{"compound": "near-interface oxygen vacancy in a-La2O3/a-HfO2", "system": "site with 3 Hf and 1 La neighbors in amorphous HfO2, 1.3 Å away from interface 1", "method": "HSE", "remark": "one site in one model; a metastable level; the glass itself may hold the carrier; the defect moves or rebonds away from this site; a nearby site is lower; a lower state of another sort isn't counted; includes a wider rearrangement of the stack; a lower structure may be missing; this method missed its lab check; includes rebonding", "vertical transition level relative to the a-La2O3 valence band maximum, q = +1 → +2 [eV]": 1.96, "configuration coordinate displacement ΔQ for the +2/+1 transition [amu^½ Å]": 23.1}
{"compound": "oxygen interstitial near the heterointerface of an amorphous La2O3 film on amorphous SiO2", "system": "z = 5.3 Å into a-La2O3 (z = 0 at interface 1), bonding neighbors: q = +2, 3 La + 1 O, and q = -2, 4 La", "method": "HSE", "remark": "one site in one model; a metastable level; includes a wider rearrangement of the stack; the defect moves or rebonds away from this site; this method missed its lab check; includes rebonding", "vertical transition level relative to the a-La2O3 valence band maximum, q = -1 → -2 [eV]": 3.01, "lattice relaxation energy following the vertical -1 → -2 transition [eV]": 1.93, "configuration coordinate displacement ΔQ for the -1/-2 transition [amu^½ Å]": 11.8}